DFT results

| Crystal | Case | Method | Remark | ¹⁷O quadrupole coupling constant (C_Q) [MHz] | EFG asymmetry parameter η |
|---|---|---|---|---|---|
| amorphous InGaZnO4 (cooled at 270 K/ps) | O atom (of a hydroxyl; neighbours Ga at 1.88 Å (which has 4 O), In at 2.24 Å (6 O), Zn at 2.25 Å (5 O); H at 1.001 Å; 1.0 Å from the defect) at interstitial H (charge +1; as a hydroxyl; nearest metals Ga at 2.3 Å, Ga at 2.7 Å, Zn at 2.7 Å, In at 2.8 Å and Zn at 3.0 Å) | HSE06 on r2SCAN geometries | such values missed their lab check; a learned potential made the glass; the sign means little, as η is near 1 | 4.83 | 0.92 |